Calculated properties

With r2SCAN, we obtain for an O atom (bonded to 3 Ga; 3.78 Å from the defect) at an O vacancy (charge +2; the missing O was bonded to 3 Ga; nearest metals Ga at 2.6 Å, Ga at 2.8 Å, Ga at 2.8 Å, Ga at 3.0 Å and Ga at 3.2 Å) in glassy Ga2O3 (remark: such values missed their lab check; a learned potential made the glass) a ¹⁷O C_Q of 4.89 MHz and a quadrupolar asymmetry of 0.67.
Calculations on an O atom (bonded to 2 In and 1 Ga; 3.87 Å from the defect) at interstitial H (charge -1; as a hydroxyl; nearest metals In at 2.6 Å, In at 2.7 Å, Ga at 2.8 Å, In at 2.8 Å and In at 3.0 Å) in amorphous InGaO_x (In/Ga = 1/1) with LAK on r2SCAN geometries (remark: such values missed their lab check; a learned potential made the glass; the structure isn't a minimum in HSE06; metals trap two of the electrons, and in HSE06 such forms are almost never as stable as charge +1; includes a lasting rearrangement of the glass) yield a ¹⁷O C_Q of 4.31 MHz.
Calculations on an O atom (bonded to 2 Ga and 1 Zn at 1.83 to 1.99 Å) in InGaZnO4 in a low-density amorphous state at 5.53 g/cm³ (undefected host, quenched structure no. 4) with LAK on r2SCAN geometries (remark: such values missed their lab check; a learned potential made the glass) yield a ¹⁷O C_Q of 5.36 MHz.
Calculations on an O atom (bonded to 2 In and 2 Zn; 2.60 Å from the defect) at an O vacancy (charge +2; the missing O was bonded to 4 In; nearest metals In at 2.1 Å, In at 2.2 Å, In at 2.4 Å, In at 2.8 Å and Zn at 3.0 Å) in amorphous InZnO_x (In/Zn = 1/2) with LAK on r2SCAN geometries (remark: such values missed their lab check; a learned potential made the glass; includes a lasting rearrangement of the glass) yield a ¹⁷O C_Q of -3.37 MHz.
With r2SCAN, we obtain for an O atom (bonded to 1 In, 1 Ga and 1 Zn at 1.83 to 2.06 Å) in amorphous indium gallium zinc oxide with an atomic ratio of In:Ga:Zn = 3:1:1 (undefected host, quenched structure no. 3) (remark: such values missed their lab check; a learned potential made the glass) a ¹⁷O C_Q of 5.71 MHz and a quadrupolar asymmetry of 0.64.
With r2SCAN, we obtain for an O atom (bonded to 2 In, 1 Ga and 1 Zn; 2.77 Å from the defect) at an O vacancy holding one H (charge +1; as H on metal; the missing O was bonded to 2 In and 1 Ga; nearest metals In at 2.0 Å, In at 2.1 Å, Ga at 3.0 Å, In at 3.3 Å and Zn at 3.3 Å) in amorphous indium gallium zinc oxide with an atomic ratio of In:Ga:Zn = 1:2:1 (remark: such values missed their lab check; a learned potential made the glass) a ¹⁷O C_Q of -2.39 MHz and a quadrupolar asymmetry of 0.50.
With r2SCAN, we obtain for an O atom (bonded to 1 Ga and 2 Zn at 1.81 to 1.94 Å) in amorphous In-Ga-Zn oxide (In:Ga:Zn = 1:3:2) (defect-free, quenched sample 3) (remark: such values missed their lab check; a learned potential made the glass) a ¹⁷O C_Q of 5.02 MHz and a quadrupolar asymmetry of 0.76.
Calculations on an O atom (bonded to 2 Ga and 1 Zn; 3.14 Å from the defect) at interstitial H (charge -1; as a hydroxyl; nearest metals Ga at 2.4 Å, Zn at 2.5 Å, Zn at 2.5 Å, Zn at 2.6 Å and Zn at 3.0 Å) in amorphous GaZnO_x (Ga/Zn = 1/2) with HSE06 on r2SCAN geometries (remark: such values missed their lab check; a learned potential made the glass; it may ionize in a larger cell; metals trap two of the electrons, and in HSE06 such forms are almost never as stable as charge +1) yield a ¹⁷O C_Q of 5.58 MHz.
With HSE06 on r2SCAN geometries, we obtain for an O atom (bonded to 1 In, 1 Ga and 1 Zn; 3.56 Å from the defect) at interstitial H (charge +1; as a hydroxyl; nearest metals Zn at 2.5 Å, Zn at 2.5 Å, In at 2.7 Å, Ga at 2.9 Å and Zn at 3.0 Å) in amorphous indium gallium zinc oxide with an atomic ratio of In:Ga:Zn = 1:3:6 (remark: such values missed their lab check; a learned potential made the glass; the structure isn't a minimum in HSE06) a ¹⁷O C_Q of 5.79 MHz.
With r2SCAN, we obtain for an O atom (bonded to 3 In and 1 Zn; 3.13 Å from the defect) at an O vacancy holding two H (charge 0; as two H on metals; the missing O was bonded to 4 In; nearest metals In at 2.1 Å, In at 2.2 Å, In at 2.2 Å, In at 2.3 Å and Zn at 3.5 Å) in amorphous InZnO_x (In/Zn = 1/1) (remark: such values missed their lab check; a learned potential made the glass) a ¹⁷O C_Q of -3.83 MHz and a quadrupolar asymmetry of 0.65.
Calculations on an O atom (bonded to 2 In and 2 Zn at 1.90 to 2.24 Å) in amorphous indium gallium zinc oxide with an atomic ratio of In:Ga:Zn = 5:1:6 (undefected host, quenched structure no. 4) with r2SCAN with semicore states (remark: such values missed their lab check; a learned potential made the glass) yield a ¹⁷O C_Q of 3.93 MHz.
With LAK on r2SCAN geometries, we obtain for an O atom (bonded to 2 In and 2 Zn at 1.94 to 2.07 Å) in amorphous indium gallium zinc oxide with an atomic ratio of In:Ga:Zn = 1:1:2 (undefected host, quenched structure no. 4) (remark: such values missed their lab check; a learned potential made the glass) a ¹⁷O C_Q of -1.35 MHz.
Calculations on an O atom (bonded to 2 Ga and 1 Zn; 2.96 Å from the defect) at an O vacancy holding two H (charge +2; as one H on metal and a hydroxyl; the missing O was bonded to 1 In and 2 Ga; nearest metals Ga at 1.6 Å, Ga at 2.0 Å, In at 2.6 Å, Ga at 3.2 Å and Ga at 3.3 Å) in amorphous indium gallium zinc oxide with an atomic ratio of In:Ga:Zn = 1:4:1 with r2SCAN (remark: such values missed their lab check; a learned potential made the glass) yield a ¹⁷O C_Q of -4.66 MHz and a quadrupolar asymmetry of 0.52.
With HSE06 on r2SCAN geometries, we obtain for an O atom (bonded to 3 In and 1 Ga; to 3 In without the defect; 3.05 Å from the defect) at interstitial H (charge +1; as a hydroxyl; nearest metals Ga at 2.3 Å, Zn at 2.5 Å, Zn at 2.9 Å, In at 3.0 Å and In at 3.1 Å) in amorphous In-Ga-Zn oxide (In:Ga:Zn = 2:2:1) (remark: such values missed their lab check; a learned potential made the glass) a ¹⁷O C_Q of -1.56 MHz.
Calculations on an O atom (bonded to 2 Ga and 1 Zn; 3.84 Å from the defect) at an O vacancy (charge 0; the missing O was bonded to 3 Ga; nearest metals Ga at 1.4 Å, Ga at 1.6 Å, Ga at 2.3 Å, Ga at 3.4 Å and Zn at 3.4 Å) in amorphous Ga-Zn oxide (Ga:Zn = 2:1) with LAK on r2SCAN geometries (remark: such values missed their lab check; a learned potential made the glass; the sign means little, as η is near 1) yield a ¹⁷O C_Q of -4.28 MHz.
With HSE06 on r2SCAN geometries, we obtain for an O atom (bonded to 2 In and 1 Ga; 2.96 Å from the defect) at an O vacancy holding one H (charge -1; as H on metal; the missing O was bonded to 1 In, 1 Ga and 1 Zn; nearest metals Zn at 1.8 Å, In at 1.8 Å, In at 2.8 Å, In at 2.9 Å and Ga at 3.1 Å) in amorphous indium gallium zinc oxide with an atomic ratio of In:Ga:Zn = 4:2:3 (remark: such values missed their lab check; a learned potential made the glass; metals trap two of the electrons, and in HSE06 such forms are almost never as stable as charge +1) a ¹⁷O C_Q of 5.89 MHz.
Calculations on an O atom (bonded to 3 In and 1 Ga; to 2 In and 1 Ga without the defect; 3.65 Å from the defect) at an O vacancy holding two H (charge 0; as two H on metals; the missing O was bonded to 4 In; nearest metals In at 2.1 Å, In at 2.2 Å, In at 2.6 Å, In at 2.6 Å and In at 3.5 Å) in amorphous InGaO_x (In/Ga = 2/1) with HSE06 on r2SCAN geometries (remark: such values missed their lab check; a learned potential made the glass) yield a ¹⁷O C_Q of -3.12 MHz.
Calculations on an O atom (bonded to 4 In; 2.76 Å from the defect) at an O vacancy holding one H (charge +1; as H on metal; the missing O was bonded to 3 In; nearest metals In at 2.0 Å, In at 2.2 Å, In at 2.5 Å, In at 3.2 Å and In at 3.7 Å) in glassy In2O3 with r2SCAN (remark: such values missed their lab check; a learned potential made the glass) yield a ¹⁷O C_Q of -3.40 MHz and a quadrupolar asymmetry of 0.58.
With r2SCAN, we obtain for an O atom (bonded to 3 In and 1 Zn; 2.56 Å from the defect) at interstitial H (charge -1; as a hydroxyl; nearest metals Ga at 2.3 Å, In at 2.4 Å, In at 2.6 Å, Zn at 2.7 Å and In at 2.7 Å) in amorphous indium gallium zinc oxide with an atomic ratio of In:Ga:Zn = 4:1:1 (remark: such values missed their lab check; a learned potential made the glass; metals trap two of the electrons, and in HSE06 such forms are almost never as stable as charge +1; the sign means little, as η is near 1) a ¹⁷O C_Q of -2.26 MHz and a quadrupolar asymmetry of 0.91.
Calculations on an O atom (bonded to 2 In and 2 Zn; 3.02 Å from the defect) at an O vacancy (charge 0; the missing O was bonded to 2 In and 2 Zn; nearest metals In at 1.7 Å, Zn at 2.3 Å, In at 2.5 Å, Zn at 2.6 Å and Zn at 3.1 Å) in amorphous InZnO_x (In/Zn = 1/3) with LAK on r2SCAN geometries (remark: such values missed their lab check; a learned potential made the glass; it may ionize in a larger cell; includes a lasting rearrangement of the glass) yield a ¹⁷O C_Q of 1.75 MHz.
With HSE06 on r2SCAN geometries, we obtain for an O atom (bonded to 2 In and 2 Zn at 1.92 to 2.39 Å) in amorphous InZnO_x (In/Zn = 2/1) (undefected host, quenched structure no. 1) (remark: such values missed their lab check; a learned potential made the glass) a ¹⁷O C_Q of 1.52 MHz.
Calculations on an O atom (bonded to 4 Zn; 3.84 Å from the defect) at an O vacancy (charge +2; the missing O was bonded to 4 Zn; nearest metals Zn at 2.1 Å, Zn at 2.3 Å, Zn at 2.3 Å, Zn at 2.4 Å and Zn at 2.9 Å) in amorphous GaZnO_x (Ga/Zn = 1/5) with LAK on r2SCAN geometries (remark: such values missed their lab check; a learned potential made the glass) yield a ¹⁷O C_Q of 1.44 MHz.
Calculations on an O atom (bonded to 4 In; 3.65 Å from the defect) at an O vacancy (charge +2; the missing O was bonded to 4 In; nearest metals In at 2.2 Å, In at 2.4 Å, In at 2.4 Å, In at 2.4 Å and Zn at 3.6 Å) in amorphous indium gallium zinc oxide with an atomic ratio of In:Ga:Zn = 5:1:3 with HSE06 on r2SCAN geometries (remark: such values missed their lab check; a learned potential made the glass) yield a ¹⁷O C_Q of -2.18 MHz.
Calculations on an O atom (bonded to 4 In; 3.33 Å from the defect) at interstitial H (charge +1; as a hydroxyl; nearest metals In at 2.6 Å, In at 2.7 Å, In at 2.8 Å, Ga at 3.0 Å and In at 3.2 Å) in amorphous indium gallium zinc oxide with an atomic ratio of In:Ga:Zn = 10:1:1 with LAK on r2SCAN geometries (remark: such values missed their lab check; a learned potential made the glass; the sign means little, as η is near 1) yield a ¹⁷O C_Q of 1.76 MHz.